1. cubic perovskite BaNbO₃, Ti-for-Nb substitution, 25% Ti: DFT-PBEsol DOS within ~0.4 eV of E_F 0.251 states/eV per atom
2. Au1 Cs2 Cu1 I6(100) surface [No. 139], 8.1 Å film: DFT (r2SCAN) conduction band minimum below the vacuum level 4.99 eV